Computed values

bare GaAs(110), O atom (bonded to H and C, and to Ga of the surface) of intact adsorbed iPrOH, coverage 0.74 per nm² by PBEsol ΔSCF on r2SCAN+rVV10 geometries (remark: not checked against measurements) → core-level O 1s binding-energy shift relative to O bonded to H and C in gaseous iPrOH -0.37 eV
bare β-Mo2N-type tetragonal W2N(001), ordered monolayer of the thiol C4H10S (R-SH → RS* + ½ H2, R = butyl), surface density 5.46 molecules per nm², 1 in each cell by r2SCAN+rVV10 on rev-vdW-DF2 geometries (remark: not checked against measurements; the uncoated surface has a lower, rebuilt form) → energy change per molecule on reaction of the gas with the uncoated surface (negative if energy is released) -2.67 eV